With r2SCAN ΔSCF, we obtain for Cu on Ga's site next to Ga on As's site in zinc-blende GaAs (space group F-43m) (charge -2, atom: As with 1 Cu at 2.33 Å and 3 Ga at 2.43 to 2.45 Å, 2.3 Å from the defect) (remark: such values missed their lab check; one k-point can split like atoms by about 0.3 eV) an As 3d core-electron binding energy shift (ΔCEBE) relative to the pristine lattice of -0.78 eV, an initial-state contribution to the As 3d core-level shift relative to the perfect crystal of -0.75 eV and a core-hole screening component of the arsenic 3d XPS chemical shift vs. the defect-free crystal of -0.03 eV.